{"compound": "pre-reaction complex of the gas-phase protolysis Al(CH3)(OH)2 + H2O → Al(OH)3 + CH4", "system": "multiplicity = 1", "method": "r2SCAN-D4//ωB97X-D3(BJ)", "remark": "not checked against measurements", "H_rel (298 K, separated reactants as zero) [kJ mol⁻¹]": -82.7}
{"compound": "the reactant complex of the gas-phase ligand exchange MoOF4 + Zn(C2H5)2 → MoO(C2H5)F3 + Zn(C2H5)F", "system": "singlet", "method": "ωB97M-V//ωB97X-D3(BJ)", "remark": "not checked against measurements", "H_rel (298 K, separated reactants as zero) [kJ mol⁻¹]": -26.6}
{"compound": "product complex of the gas-phase ligand exchange Ti(CH3CH(CH3)O)4 + Al(CH3)3 → Ti(CH3CH(CH3)O)3(CH3) + Al(CH3CH(CH3)O)(CH3)2", "system": "multiplicity = 1", "method": "ωB97M-V//ωB97X-D3(BJ)", "remark": "not checked against measurements", "H_rel (298 K, separated reactants as zero) [kJ mol⁻¹]": -176.9}
{"compound": "reactant complex of the gas-phase protolysis Rh(acac)(cod) + (CH3)2NNH2 → Rh(CH3N(CH3)NH)(cod) + Hacac", "system": "singlet; Hacac: acetylacetone (enol), acac: acetylacetonate, cod: 1,5-cyclooctadiene", "method": "r2SCAN-D4//ωB97X-D3(BJ)", "remark": "not checked against measurements", "H_rel (298 K, separated reactants as zero) [kJ mol⁻¹]": -23.0}
{"compound": "pre-reaction complex of the gas-phase protolysis Mo(OH)2Cl2 + H2O → Mo(OH)3Cl + HCl", "system": "triplet state", "method": "PW6B95-D3(BJ)//ωB97X-D3(BJ)", "remark": "not checked against measurements", "H_rel (298 K, separated reactants as zero) [kJ mol⁻¹]": -84.8}
{"compound": "pre-reaction complex of the gas-phase protolysis BCl2NH2 + NH3 → BCl(NH2)2 + HCl", "system": "multiplicity = 1", "method": "PW6B95-D3(BJ)//ωB97X-D3(BJ)", "remark": "not checked against measurements", "H_rel (298 K, separated reactants as zero) [kJ mol⁻¹]": -28.7}
{"compound": "the product complex of the gas-phase ligand exchange AlF3 + SnCl4 → AlClF2 + SnCl3F", "system": "singlet", "method": "PW6B95-D3(BJ)//ωB97X-D3(BJ)", "remark": "not checked against measurements", "H_rel (298 K, separated reactants as zero) [kJ mol⁻¹]": -69.1}
{"compound": "the reactant complex of the gas-phase oxidative addition Ir(hfac)(CO) + CH3OH → IrH(CH3O)(hfac)(CO)", "system": "singlet; hfac: hexafluoroacetylacetonate", "method": "ωB97M-V//ωB97X-D3(BJ)", "remark": "not checked against measurements", "H_rel (298 K, separated reactants as zero) [kJ mol⁻¹]": -152.2}
{"compound": "reactant complex of the gas-phase oxidative addition Pt(CH3)2(cod) + HBr → PtH(CH3)2(cod)Br", "system": "singlet; cod: 1,5-cyclooctadiene", "method": "ωB97M-V//ωB97X-D3(BJ)", "remark": "not checked against measurements", "H_rel (298 K, separated reactants as zero) [kJ mol⁻¹]": -28.6}
{"compound": "reactant complex of the gas-phase oxidative addition RhCp(CO) + HBr → RhHCpBr(CO)", "system": "multiplicity = 1", "method": "PW6B95-D3(BJ)//ωB97X-D3(BJ)", "remark": "not checked against measurements", "H_rel (298 K, separated reactants as zero) [kJ mol⁻¹]": -72.8}
{"compound": "pre-reaction complex of the gas-phase protolysis Mo(NH2)Cl3 + NH3 → Mo(NH2)2Cl2 + HCl", "system": "triplet state", "method": "ωB97M-V//ωB97X-D3(BJ)", "remark": "not checked against measurements", "H_rel (298 K, separated reactants as zero) [kJ mol⁻¹]": -121.4}
{"compound": "reactant complex of the gas-phase ligand exchange RhCl3 + Al(N(CH3)2)3 → Rh(N(CH3)2)Cl2 + Al(N(CH3)2)2Cl", "system": "multiplicity = 1", "method": "PBE0-D3(BJ)//ωB97X-D3(BJ)", "remark": "not checked against measurements; a ground state's spin is unsure", "H_rel (298 K, separated reactants as zero) [kJ mol⁻¹]": -140.4}
{"compound": "reactant complex of the gas-phase abstraction Ru(acac)3 + OH → Ru(CH3C(O)CHC(CH2)O)(acac)2 + H2O", "system": "triplet; acac: acetylacetonate", "method": "ωB97M-V//ωB97X-D3(BJ)", "remark": "not checked against measurements", "H_rel (298 K, separated reactants as zero) [kJ mol⁻¹]": -40.4}
{"compound": "pre-reactive complex for gas-phase ligand exchange between SnCl2 and AlH(CH3)2 to form SnHCl and Al(CH3)2Cl", "system": "multiplicity = 1", "method": "PBE0-D3(BJ)//ωB97X-D3(BJ)", "remark": "not checked against measurements", "H_rel (298 K, separated reactants as zero) [kJ mol⁻¹]": -86.0}
{"compound": "the reactant complex of the gas-phase silylation Hf(N(CH3)2)4 + SiH2Cl2 → Hf(N(CH3)2)3(SiHCl2) + HN(CH3)2", "system": "singlet", "method": "r2SCAN-D4//ωB97X-D3(BJ)", "remark": "not checked against measurements", "H_rel (298 K, separated reactants as zero) [kJ mol⁻¹]": -50.9}
{"compound": "the reactant complex of the gas-phase ligand exchange RuCl2(CO)3 + Zn(C2H5)2 → Ru(C2H5)Cl(CO)3 + Zn(C2H5)Cl", "system": "singlet", "method": "r2SCAN-D4//ωB97X-D3(BJ)", "remark": "not checked against measurements", "H_rel (298 K, separated reactants as zero) [kJ mol⁻¹]": -55.8}
{"compound": "reactant-side complex (gas-phase insertion, RhH(CO)4 + SiHCl → Rh(SiH2Cl)(CO)4)", "system": "multiplicity = 1", "method": "r2SCAN-D4//ωB97X-D3(BJ)", "remark": "not checked against measurements", "H_rel (298 K, separated reactants as zero) [kJ mol⁻¹]": -39.2}
{"compound": "pre-reaction complex of the gas-phase protolysis Mo(CH3O)Cl3 + CH3OH → Mo(CH3O)2Cl2 + HCl", "system": "triplet state", "method": "PBE0-D3(BJ)//ωB97X-D3(BJ)", "remark": "not checked against measurements", "H_rel (298 K, separated reactants as zero) [kJ mol⁻¹]": -82.9}
{"compound": "post-reaction complex for the gas-phase ligand metathesis MoH(O)2F + SiH4 → MoH2(O)2 + SiH3F", "system": "multiplicity = 1", "method": "PW6B95-D3(BJ)//ωB97X-D3(BJ)", "remark": "not checked against measurements", "H_rel (298 K, separated reactants as zero) [kJ mol⁻¹]": -0.7}
{"compound": "reactant complex of the gas-phase protolysis NiCp2 + CH3SH → Ni(CH3S)Cp + CpH", "system": "triplet state", "method": "PBE0-D3(BJ)//ωB97X-D3(BJ)", "remark": "not checked against measurements", "H_rel (298 K, separated reactants as zero) [kJ mol⁻¹]": -10.3}
{"compound": "the reactant complex of the gas-phase protolysis TiCp(OH)2Cl + H2O → TiCp(OH)3 + HCl", "system": "singlet", "method": "PW6B95-D3(BJ)//ωB97X-D3(BJ)", "remark": "not checked against measurements", "H_rel (298 K, separated reactants as zero) [kJ mol⁻¹]": -30.4}
{"compound": "pre-reaction complex of the gas-phase reaction WF6 + Si(NH2)(OSiH3)3 → W(NH2)F5 + SiF(OSiH3)3", "system": "singlet; second reactant: a molecular model of an amino group on oxide; surface modeled: silicon oxynitride", "method": "r2SCAN-D4//ωB97X-D3(BJ)", "remark": "not checked against measurements", "H_rel (298 K, separated reactants as zero) [kJ mol⁻¹]": -35.2}
{"compound": "pre-reactive complex for gas-phase ligand exchange between HfF4 and In(CH3)3 to form Hf(CH3)F3 and In(CH3)2F", "system": "multiplicity = 1", "method": "r2SCAN-D4//ωB97X-D3(BJ)", "remark": "not checked against measurements", "H_rel (298 K, separated reactants as zero) [kJ mol⁻¹]": -42.6}
{"compound": "reactant complex of the gas-phase ligand exchange Al(C2H5)2(CH3) + Al(CH3)3 → Al(C2H5)(CH3)2 + Al(C2H5)(CH3)2", "system": "multiplicity = 1", "method": "PW6B95-D3(BJ)//ωB97X-D3(BJ)", "remark": "not checked against measurements", "H_rel (298 K, separated reactants as zero) [kJ mol⁻¹]": -95.7}